## SnGe3Si2N8 [R3m]
GGA-PBEsol results
electron band mass: 0.44 m_0

## BaSr5SSe3Te2 [Cm]
WC results
calculated direct band gap: 1.874 eV

## tetragonal AgInLa$_{6}$Zn$_{4}$ [I4/mmm], uniaxially strained by +2.4% along [001], zero transverse strain
GGA-PBEsol results
N(E) within ~0.4 eV of E$_{F}$: 0.978 states/eV per atom
strain-induced change in total energy: 3.160 meV/atom
uniaxial stress (tension positive): 1.558 GPa

## tetragonal Lu$_{2}$MoO$_{6}$ [I$\bar{4}$2m]
GGA-PBEsol results
modulus of rigidity (Hill average): 45.98 GPa
Hill-averaged Young's modulus: 124.5 GPa
C$_{11}$: 177.3 GPa
C$_{12}$: 125.4 GPa
C$_{13}$: 110.4 GPa

## tetragonal AuGaHg$_{2}$S$_{4}$ [I$\bar{4}$2m]
HSE06 hybrid DFT results
atomic volume: 23.5 Å^3/atom

## orthorhombic HgSeTe$_{3}$Zn$_{3}$ [Pmm2]
LAK results
calculated VBM–CBM gap: 0.95 eV

## tetragonal BaO$_{4}$Pb$_{3}$ [I4mm], -0.75% [100] uniaxial strain
GGA-PBEsol results
lowest zone-centre optic mode frequency (negative when imaginary): 56.80 cm-1
mean high-frequency relative permittivity: 6.154
long-wavelength refractive index n$_{∞}$ averaged over polarisation directions: 2.481

## orthorhombic FeIrPtTi [Pmmm]
GGA-PBEsol results
atomic volume: 13.6 Å^3/atom

## monoclinic HgMnSeTe [Cm]
GGA-PBEsol results
B$_{0}$: 44 GPa

## rhombohedral Cl$_{6}$CsInK$_{2}$ [R3]
r2SCAN meta-GGA results
remark: doubtful
hole effective mass (harmonic mean over directions): 5.348 m_0

## rhombohedral AgGaNiSr [R3m]
HSE06 hybrid DFT results
N(E) within ~0.2 eV of E$_{F}$: 0.474 states/eV per atom
mean carrier speed at the Fermi energy: 7.074 10⁵ m/s

## hexagonal AsC$_{2}$GaMo$_{4}$ [P$\bar{6}$m2]
r2SCAN meta-GGA results
atomic volume: 13.4 Å^3/atom